{"compound": "O4PtSn", "space_group": "Cmmm, #65", "system": "-1.5% isotropic strain within the (100) plane", "method": "PBEsol", "energy relative to the unstrained cell [meV/atom]": 9.502, "mean in-plane stress, positive in tension [GPa]": -9.191}
{"compound": "cubic Al3Ti", "system": "+1.5% isotropic strain within the (001) plane", "method": "EAM (force field)", "energy relative to the unstrained cell [meV/atom]": 3.712, "mean in-plane stress, positive in tension [GPa]": 2.288}
{"compound": "SeO2", "space_group": "P42/mbc", "system": "-3.6% uniaxial strain along [100]", "method": "PET-OMat-S+D3(BJ) (machine-learned potential)", "energy relative to the unstrained cell [meV/atom]": 1.031, "uniaxial stress, positive in tension [GPa]": -0.733}
{"compound": "Fe2Pt7", "space_group": "P-31m, #162", "system": "+1% uniaxial strain parallel to [0001]", "method": "PBEsol", "energy relative to the unstrained cell [meV/atom]": 1.365, "uniaxial stress, positive in tension [GPa]": 2.889}
{"compound": "YPd5Al4", "space_group": "P4/mmm", "system": "-0.75% uniaxial strain along [100]", "method": "HISS", "remark": "doubtful: differences from other cells or methods may come from unequal k-meshes, smearings or other settings", "energy relative to the unstrained cell [meV/atom]": 0.154, "uniaxial stress, positive in tension [GPa]": -0.453}
{"compound": "HfZrSe10", "space_group": "Amm2", "system": "-2.4% biaxial strain in the (001) plane", "method": "r²SCAN+rVV10", "energy relative to the unstrained cell [meV/atom]": 12.72, "mean in-plane stress, positive in tension [GPa]": -3.390}
{"compound": "Ga3Ge2O14Sr3Ta", "space_group": "P321, #150", "system": "+3% isotropic strain within the (0001) plane", "method": "MACE-MPA-0 (machine-learned potential)", "energy relative to the unstrained cell [meV/atom]": 10.62, "mean in-plane stress, positive in tension [GPa]": 3.880}
{"compound": "Ti2Co3NiAl10", "space_group": "Amm2", "system": "-0.8% uniaxial strain along [010]", "method": "EAM (force field)", "remark": "doubtful: it relaxed to a cell whose proportions differ from the given one's by over 8%", "energy relative to the unstrained cell [meV/atom]": 0.322, "uniaxial stress, positive in tension [GPa]": -0.868}
{"compound": "SrCaCu2As2", "space_group": "P-3m1", "system": "-1.5% uniaxial strain along [0001]", "method": "r2SCAN", "energy relative to the unstrained cell [meV/atom]": 1.234, "uniaxial stress, positive in tension [GPa]": -1.281}
{"compound": "Ge2Pb2Si", "space_group": "Cm, #8", "system": "-2% uniaxial strain parallel to [100]", "method": "r2SCAN", "energy relative to the unstrained cell [meV/atom]": 3.076, "uniaxial stress, positive in tension [GPa]": -1.570}
{"compound": "Co3FeNi3", "space_group": "P63/m, #176", "system": "-3.6% biaxial strain parallel to (0001), zero out-of-plane strain", "method": "MACE-MPA-0 (machine-learned potential)", "energy relative to the unstrained cell [meV/atom]": 50.09, "mean in-plane stress, positive in tension [GPa]": -22.70}
{"compound": "greenockite (CdS)", "system": "+2% isotropic strain within the (10-10) plane", "method": "MACE-MPA-0 (machine-learned potential)", "energy relative to the unstrained cell [meV/atom]": 4.581, "mean in-plane stress, positive in tension [GPa]": 1.409}